Simulation summary

compound & symmetry & system & method & density of states within about 0.4 eV of the Fermi level [states/eV per atom] \\
\hline
Pt₃ZnO₄ & Pm3̄n & same cell size and shape as Pd₃ZnO₄ & LDA & 0.252 \\